First-principles data

With DD-RSH-CAM, we obtain for As<sub>In</sub> in InGa<sub>7</sub>As<sub>8</sub> in F-43m, no. 216 (remark: further charges may be stable) a (+/2+) double donor level above the valence band of 0.62 eV and a (+/2+) double donor level below the conduction band of 0.58 eV. With DD-RSH-CAM, we obtain for V<sub>O</sub> in SrGaO(BO<sub>3</sub>) in Pbam, no. 55 (8i Wyckoff site with reduced coordinates (0.01, 0.23, 0.3)) (remark: further charges may be stable; By its imaginary polar vibration the perfect crystal would distort at 0 K, and these numbers are for the undistorted form) a (0/2+) transition level above the valence band of 5.29 eV and a (0/2+) transition level below the conduction band of 2.86 eV. With r²SCAN+rVV10, we obtain for NiGaTe in R-3m a monolayer strain on release from the crystal of -0.6 %, a centre-to-centre layer separation in the crystal of 8.46 angstrom and a shortest interlayer contact of 3.75 angstrom. Calculations on the InTeS (001) surface in P2<sub>1</sub>/c, no. 14 (InTeS-terminated, with InTeS beneath) with r²SCAN+rVV10 yield a directionally averaged tensile surface stress of 0.7 N/m. With DD-RSH-CAM, we obtain for Mo<sub>La</sub> in hexagonal lanthanum(III) oxide a ZPL of the conduction-band-to-defect transition (initial charge state +3) of 3.52 eV, a relaxation energy E<sub>rel</sub> (electron capture, initial charge +3) of 1.28 eV, a mean energy of the phonons coupled to electron capture by a center of charge +3 of 83 meV, a lower bound on the electron–phonon coupling strength (Huang–Rhys S) for electron capture at defect charge +3 of 15.4, a classical barrier height E<sub>b</sub> for radiationless electron capture at defect charge +3 of 0.98 eV and a free-to-bound emission peak (radiative electron capture, initial q = +3) of 2.24 eV. Calculations on neutral V<sub>O</sub> in monoclinic yttrium(III) oxide (Wyckoff 2a, (x, y, z) = (0, 0, 0), O-rich chemical potentials) with r²SCAN yield an unrelaxed E<sub>form</sub> of 6.92 eV and a change in total magnetization of 0.0 μ_B. With r²SCAN+rVV10 with HSE06 band edges, we obtain for Se<sub>Cd</sub> in Cd<sub>3</sub>Te<sub>2</sub>Se in Cc, no. 9 (Wyckoff position 4a at (0.0, 0.24, 0.52), chemical potentials most favourable to the defect) (remark: further charges may be stable) a formation energy (E<sub>F</sub> = E<sub>g</sub>/2) of 1.93 eV. With r²SCAN with HSE06 band edges, we obtain for Ag2GeO3 in P212121 a p-type limit of E<sub>F</sub> − E<sub>V</sub> of -0.41 eV and an n-type doping limit below the CBM of -0.42 eV. Calculations on the (100) surface of BaMgGe in P4/nmm (ending in half a plane of BaMgGe over BaMgGe) with r²SCAN yield a surface formation energy of 0.9 J m⁻². Calculations on an electron trapped by its own lattice distortion in K<sub>2</sub>Ag<sub>4</sub>S<sub>3</sub> in C2/m, no. 12 with r²SCAN (remark: no self-trapped carrier was found) yield a self-trapping energy E<sub>ST</sub> of 0.00 eV. With r²SCAN+rVV10, we obtain for the (101) surface of C6H15NO8 in P21 (ending in H over 2 H (out of C2H3O5), CH, CH (out of CH2), N, H (out of 3 H), HO, H, O, 2 H (out of 3 H), 2 H, H (out of CH2), O, C2HO5 (out of C2H3O5) and C4H2) an occupied surface-state energy referenced to the valence band top of 0.14 eV and a directionally averaged tensile surface stress of 0.0 N/m. Calculations on V<sub>O</sub> in SrY<sub>2</sub>Si<sub>3</sub>O<sub>10</sub> in P-1, no. 2 (2i Wyckoff site with reduced coordinates (0.03, 0.71, 0.04)) with r²SCAN with HSE06 band edges yield a (0/2+) transition level above the valence band of 3.26 eV, a (0/2+) transition level below the conduction band of 3.56 eV, a (-/0) acceptor level above the valence band of 6.49 eV and a (-/0) acceptor level below the conduction band of 0.32 eV.